Crystal  Space group  System  Method  Remark  Result
gas-phase DEA reaction InH$_2$Br + e⁻ → InH$_2$ + Br⁻  -  -  CCSD(T)//ωB97X-D3(BJ)  not checked against measurements  0 K thermochemical threshold energy 0.40 eV
amorphous InGaZnO$_4$ quenched at 3 K/ps  -  In atom (with a share of the trapped electrons; neighbours O at 2.13, 2.15 and 2.16 Å; nearest metal Ga at 2.60 Å; 2.11 Å from the defect) at an O vacancy holding one H (charge -1; as H on metal; the missing O was bonded to 1 Ga and 3 Zn; nearest metals Zn at 2.0 Å, Ga at 2.0 Å, In at 2.1 Å, Zn at 2.8 Å and Ga at 2.9 Å)  HSE06 ΔSCF on r2SCAN geometries  not checked against measurements; a learned potential made the glass; metals trap two of the electrons, and in HSE06 such forms are almost never as stable as charge +1; without the cell's charged background, about 0.2 eV higher per unit of positive charge  In 3d core-level binding energy shift relative to the In average in the defect-free film -0.07 eV
clean W(110) surface  -  H2 adsorbed on a full inhibitor layer of bis(dimethylamino)dimethylsilane (bound by SiMe2(NMe2)2 → SiC4H12N* + C2H6N*; 1.3 per nm²), 1.48 nm² supercell  r2SCAN+rVV10  -  Δμ per cell on adsorption (positive for positive end outward) 0.00 e Å; adsorbate-induced work function shift 0.00 eV; zero-point energy (ZPE) contribution to the adsorption energy 0.03 eV; harmonic adsorption entropy at 250 °C and 1 bar -51 J/(mol K)
the aqueous conversion of [Ru(C6H5O3)(H2O)4]²⁺ (octahedral, doublet, ligand bound by 1 carbonyl O and 1 phenolic O) to [Ru(C6H6O3)(OH)(H2O)4]²⁺ (octahedral, doublet, ligand bound by 1 phenolic O, protonated at carbonyl O)  -  balanced by liquid water; ligand, in any protonation state: maltolate  r2SCAN-D4/SMD//B3LYP-D4 with no outer waters  not checked against measurements  standard ΔG at 25 °C 31.9 kJ/mol
NH$_2$/NH-terminated amorphous Si$_3$N$_4$ (4.3 NH$_2$/nm², 4.3 NH/nm²)  -  reaction N-H* + Ru(EtCp)(dmpd) → N-Ru(dmpd)* + EtCpH (Ru(EtCp)(dmpd) = (2,4-dimethylpentadienyl)(ethylcyclopentadienyl)ruthenium) at a full inhibitor layer of acetylacetone (enol) (bound by Hacac + NH2* → C5H7O2* + NH3; 3.4 per nm²), supercell area 1.16 nm², p$_{gas}$ = 10 Pa  transition-state theory on r2SCAN+rVV10  not checked against measurements; from a constrained structure, not a true saddle; its edge-sharing tetrahedra may be unusually reactive; one patch of a glass that a learned potential made; the final products' energy is unknown; the slab has a lower form; with estimated vibrations  log10 of the net rate per site in s⁻¹ at 150 °C, ignoring competing reactions -106.3; log10 of the net rate per site in s⁻¹ at 250 °C, ignoring competing reactions -86.5; log10 of the net rate per site in s⁻¹ at 350 °C, ignoring competing reactions -73.0
4H-SiC  P63mc  F on C's site next to N on C's site, 4H polytype, charge -1, spin 1/2, on the hexagonal site of C and the quasi-cubic site of C, about C1 symmetry, nucleus: C with 4 Si at 1.88 to 1.93 Å, 1.93 Å from the atom with the most spin  r2SCAN on HSE06 geometries  -  Voronoi spin population of the atom 0.038 electrons
bare Mo(110)  -  N atom (in C2H6N; bonded to 2 C, and to 2 Mo of the surface) of the adsorbed product of the step SiMe3(NMe2) → SiMe3* + NMe2*, coverage 0.89 per nm²  RPBE ΔSCF on r2SCAN+rVV10 geometries  not checked against measurements; the product may have lower forms  N 1s binding energy plus the adsorbate-free surface's work function, minus the 1s binding energy of N bonded to 2 C and one Si in gas-phase Me3SiNMe2 -0.76 eV
Ru(0001), with a quarter layer of O in hcp hollows (2×2)  -  Si atom (in ClHSi; bonded to H and Cl, and to O and 2 Ru of the surface) of reacted SiH3Cl (split into ClHSi (on O and Ru) and 2 × H (on Ru)), coverage 0.99 per nm²  r2SCAN ΔSCF on r2SCAN+rVV10 geometries  its lab check passed, but had no case like this; other products may be lower  Si 2p3/2 binding energy (referenced to the Fermi level, calibrated to one measured line) 100.31 eV
(2×1)-reconstructed Si(100) surface with each dimer atom capped by one Cl  -  C atom (in C6H10; bonded to 3 H and C; one of 2 alike) of reacted 3-hexyne (turned into C6H10Cl (with Cl from the slab, on Si)), 0.85 nm⁻² coverage  HSE06 ΔSCF on r2SCAN+rVV10 geometries  not checked against measurements; other products may be lower  core-level C 1s binding-energy shift (relative to C bonded to 3 H and C in gaseous hexyne) -0.71 eV
gaseous Al2(NiPr2)2H4 in the saturated vapor over solid Al2(NiPr2)2H4  -  C2/c phase, molecular solid, 2 formula units in each primitive cell  PBE0-D4//rev-vdW-DF2  the same calculation in rev-vdW-DF2 missed its lab check on differences between like compounds; melting and decomposition are ignored; this method overstates metal-organics' vapor pressures, on average over tenfold; a very soft mode may overstate the entropy and pressure  mole fraction in the saturated vapor at a total pressure of 1 Torr 1
α-quartz silica  P3$_2$21  interstitial Cu adjacent to Al on the Si site, charge +1, spin 1/2, about C1 symmetry, nucleus: O with 2 Si at 1.68 Å and 1 Cu at 1.92 Å, 1.92 Å from the atom with the most spin  PBEsol on HSE06 geometries  -  ¹⁷O hyperfine coupling (A$_{xx}$ + A$_{yy}$ + A$_{zz}$)/3 -22.1 MHz; anisotropic part b of the ¹⁷O hyperfine interaction (A∥ = a$_{iso}$ + 2b) -8.61 MHz; oxygen-17 quadrupole coupling constant (QCC) 5.21 MHz; Voronoi spin population of the atom 0.048 electrons
HZO  Pc  Cu on the Hf site, polar orthorhombic phase, Hf and Zr in alternate (001) planes, charge -2, spin 1/2, about C1 symmetry, nucleus: O with 2 Zr at 1.95 to 2.05 Å and 1 Cu at 2.21 Å, 2.21 Å from the atom with the most spin  PBEsol on HSE06 geometries  the sign means little, as η is near 1  oxygen-17 quadrupole coupling constant (QCC) 1.00 MHz
C$_2$H$_2$* + O* → CHC* + OH* step on the (211) surface of Rh  -  -  r2SCAN+rVV10//rev-vdW-DF2  not checked against measurements; the slab's lower magnetic state isn't used  energy change of the surface reaction, each species adsorbed on its own -0.64 eV
Si_2O≡Si dangling bond near the Si(001)/SiO$_2$ interface  -  1.3 Å on the silicon side of interface no. 1  DFT (r2SCAN)  one site in one model; one charge is only metastable; the same calculation in HSE06 failed its lab check  Fermi energy relative to the Si VBM at which charge states 0 and -1 are equally stable 0.97 eV
CH$_3$ adsorbed on the Co/Si termination of CoSi$_2$(110)  -  -  optB88-vdW//rev-vdW-DF2  the same calculation in rev-vdW-DF2 missed its lab check on binding energies  G$_{ads}$ (harmonic), 10 Pa, 200 °C -1.02 eV; G$_{ads}$ (harmonic), 10 Pa, 300 °C -0.78 eV; G$_{ads}$ (harmonic), 10 Pa, 400 °C -0.54 eV
reaction of the OH⁻ anion with WO$_2$(OH)–OWO$_2$OH (model compound for WO$_3$) that cleaves the W–O linkage in water  -  hydrolytic pathway, 1 M etchant, 3 added explicit waters  ωB97M-V/SMD//B3LYP-D4  this method missed its lab check; includes the metal's uptake of water; the metal may hold too few waters; forms with a further bridge, which can be much lower, were left out  electronic energy of the reactant complex relative to the isolated reactants -214.0 kJ/mol; E$_{el}$(TS) − ΣE_el(isolated reactants) for W–O cleavage -156.0 kJ/mol; relative electronic energy of the product complex (separated reactants set to zero) -167.5 kJ/mol
intermediate in the gas-phase oxidative addition of SiH$_2$Cl$_2$ to RhCl(CO) to give RhH(SiHCl$_2$)Cl(CO)  -  on the triplet surface, with both reactant-side and product-side bonds  ωB97X-D3(BJ)  -  Si-H bond length (bond that breaks during the reaction) 1.55 angstrom; Si-H MBO (bond broken on reaction) 0.70; rhodium–silicon distance for the bond that the reaction forms 2.55 angstrom; MBO of the Rh–Si bond that forms in the reaction 0.36; rhodium–hydrogen distance for the bond that the reaction forms 1.84 angstrom; MBO of the Rh–H bond that forms in the reaction 0.28
rock-salt MgO with 2 Be for Mg in 16 formula units  -  one quasi-random cell, stress-free  DFT (PBEsol)  not checked against measurements  total energy referenced to 0.875 NaCl-type MgO plus 0.125 wurtzite-type BeO 176.8 meV per formula unit
H-covered Si(001)-2×1, with one P atom just under the site  -  reaction GeH4(g) + H* → GeH3* + H2(g) (exchange with a surface group; the molecule's Ge atom gives one of its own H atoms to the leaving group, and takes the surface's) at a surface Si atom, 2.36 nm² cell  HSE06-D3(BJ)//r2SCAN+rVV10  not checked against measurements; its electronic state is in doubt; other bonds change too; the product isn't quite the equation's  reaction energy from separated reactants to separated products 0.95 eV; reaction energy ΔE, separated reactants → adsorbed products (before desorption) 0.90 eV; desorption energy of the gas-phase product 0.05 eV
In-site-doped In$_2$O$_3$ (Ia-3) with [Ti]/([Ti] + [In]) = 3.12% (9.5×10²⁰ cm⁻³)  -  neutral dopant in a periodic supercell, site coordinated by 6 O, undoped r2SCAN lattice parameters, site symmetry 2, without SOC  LAK on r2SCAN geometries  not checked against measurements; another form is close in energy, and other methods may prefer it  free electrons per dopant 1
bcc W(110) / 4 atomic planes of Mo2N (fcc metal with ordered N in half of its octahedral holes)(001) / bcc W(110) junction  -  bottom-to-top order, 8:3:8 commensurate interface supercell (surface cells per layer), max. strain 2.7%, layer-to-layer twist of close-packed rows 8°, then 8°  r2SCAN + Landauer transport  this method missed its lab check on sharp joins of pure metals; an idealized interface; a layer is distorted or partly rebuilt  Sharvin-corrected specific resistance 2.59 fΩ m²; electron reflection coefficient R (mean) 68.3 %; area-normalised Landauer conductance, G/A 0.2635 ×10¹⁵ S/m²
B-Nb2O5  C2/c  interstitial Li, with the pure elements as reservoirs  hybrid DFT (HSE06)  a lower state may be missing; not checked against measurements  E$_{form}$ (E$_F$ at midgap) -3.55 eV; defect charge state q (E$_F$ at midgap) 1 e; defect formation energy of the +1 charge state for E$_F$ at the valence band edge -5.63 eV; defect formation energy of the 0 charge state for E$_F$ at the valence band edge -1.60 eV
one H2 molecule on free-standing graphene with a 21.8° tilt boundary of pentagons and heptagons  -  -  RPBE-D3(0) on r2SCAN+rVV10 geometries  r2SCAN+rVV10 missed its lab check on the few such cases measured; partly strain, at r2SCAN+rVV10's lattice constant  energy of the penetration transition state with respect to the free gas 7.32 eV; energy barrier E$_b$ for crossing the membrane from the physisorption well 7.39 eV
hydroxylated α-Al2O3(0001), with 15.3 bridging OH per nm²  -  surface O atom (bonded to H and 2 Al, and to B of the adsorbate; donating 2 H bonds to O; 0.2 Å above the adsorbate-free surface's top heavy atom) beside intact adsorbed BF3, coverage 0.73 per nm²  r2SCAN+rVV10  -  length of the O–H bond 0.99 angstrom; shortest O-Al bond distance 1.93 angstrom; maximum O–Al bond length 2.26 angstrom; surface–adsorbate O–B bond length 1.54 angstrom; H···O length of the shortest donated hydrogen bond 1.92 angstrom